Simulation summary

formula; symmetry; case; method; remark; result
Ta; Im-3m; N migration by the interstitial mechanism, under 1 bar each of NH3 and H2, as if the solution stayed dilute and no compound formed; r²SCAN + harmonic transition-state theory; "this method missed its lab check on diffusivities; beyond the dilute limit, so only a formal value"; "log₁₀ of the permeability Φ (atoms m⁻¹ s⁻¹) at 100 °C 34.2; log₁₀ of the permeability Φ (atoms m⁻¹ s⁻¹) at 400 °C 29.6; log₁₀ of the permeability Φ (atoms m⁻¹ s⁻¹) at 800 °C 27.6"
a free-standing (001) film of 6 cation layers cut from monoclinic (P21/c) ZrO2; -; 2×1 cell, bare, doped with 1 Ba for Zr and 1 O vacancy per 54 Å² cell, dopants in the second cation layer; r²SCAN+rVV10; "not checked against measurements; includes a lasting rearrangement of the host"; "dopant solution energy per Ba atom, rock-salt BaO consumed and monoclinic ZrO2 released 0.604 eV per Ba; change in vacuum-level offset upon doping (face nearer the dopants minus far face) -0.51 eV"
the reaction SiH2Cl2* → SiH2Cl* + Cl* on Si-terminated Mo3Si(110) precovered with 8.9 Cl per nm²; -; 1.35 nm² cell; optB88-vdW//rev-vdW-DF2; "the same calculation in rev-vdW-DF2 missed its lab check on clean surfaces' barriers; the layer rearranges into a higher form than its reference, and a lower one may exist; DFT didn't follow the whole path"; "transition-state energy relative to the separately adsorbed products 1.02 eV; apparent activation barrier, referenced to the gas-phase reactant 2.78 eV"
amorphous gallium zinc oxide with an atomic Ga:Zn ratio of 1:1; -; "O atom (bonded to 2 Ga and 1 Zn; 3.48 Å from the defect) at interstitial H (charge -1; as a hydroxyl; nearest metals Zn at 2.4 Å, Ga at 2.5 Å, Ga at 2.6 Å, Zn at 2.6 Å and Ga at 2.9 Å)"; HSE06 on r²SCAN geometries; "such values missed their lab check; a learned potential made the glass; metals trap two of the electrons"; ¹⁷O quadrupolar coupling constant C_Q 5.54 MHz
amorphous indium gallium oxide with an atomic In:Ga ratio of 1:2; -; "O atom (bonded to 1 In and 2 Ga; 2.43 Å from the defect) at an O vacancy holding one H (charge +1; as H on metal; the missing O was bonded to 1 In and 3 Ga; nearest metals Ga at 1.9 Å, Ga at 1.9 Å, Ga at 2.2 Å, In at 2.3 Å and Ga at 3.4 Å)"; HSE06 on r²SCAN geometries; "such values missed their lab check; a learned potential made the glass"; ¹⁷O quadrupolar coupling constant C_Q 5.73 MHz
amorphous 1:4:1 indium-gallium-zinc oxide; -; O atom (neighbours Ga at 1.83 Å (which has 4 O), Ga at 1.89 Å (4 O), In at 2.20 Å (5 O)), non-defective cell, melt-quench realization 3, spectrum broadened by 1 eV, photon energies calibrated using the experimental ZnO peak; LAK with a full core hole on r²SCAN geometries; "not checked against measurements; a learned potential made the glass"; "maximum cross-section σ_max of the 1st of 4 O K-edge absorption peaks 1.29 Mb; X-ray absorption cross-section σ at the 2nd of 4 O K-edge peaks 1.01 Mb; O K-edge absorption cross section at the 3rd of 4 peaks 0.73 Mb; oxygen K-edge X-ray absorption cross section at peak 4 of 4 0.41 Mb"
amorphous Al2O3 with 7.2 OH per nm²; -; "C atom (bonded to 3 H and C; 5.3 Å above the adsorbate-free surface's top heavy atom; one of 3 alike) of intact adsorbed Zr(NEtMe)4, coverage 0.45 per nm²"; r²SCAN on r²SCAN+rVV10 geometries; "one small patch, and a learned potential made the glass; the surface is metastable, as it has a lower form; at best metastable, as a reacted form is lower; a bond of the surface opens"; "Bader charge on C in the ground state 0.04 e; Bader charge of C with the core hole (hole charge included) -1.08 e; Bader electron gain ΔN of the adsorbate in response to core ionization (overestimates the transferred charge) 0.08; range of initial-state C 1s core-level shifts among like atoms (max − min) 0.11 eV"
Mo3Al; Pm-3n, #223; Cu replacing Al, rich limits from the elemental reference phases or the onset of spontaneous vacancy formation, neglecting secondary compound phases; RPBE on r²SCAN geometries; not checked against measurements; "Cu impurity formation energy in the Mo-rich limit, referenced to bulk Cu 0.43 eV; Cu impurity formation energy in the Al-rich limit, referenced to bulk Cu 1.36 eV"